DFT results

When a (40-1) slab of Cu2Te3Zr (space group C2/m) is calculated with DFT-PBEsol, the work function is 4.4 eV.
When a (11-1) slab of Hg8In (space group C2/m) is calculated with r2SCAN+rVV10, the work function is 4.4 eV.
We ran DFT-r2SCAN on a (331) slab of Heusler AlCu2Sc and found that its work function is 3.6 eV.
When a (001) slab of GeTe2Y3 (space group Immm) is calculated with r2SCAN+rVV10, the work function is 3.1 eV.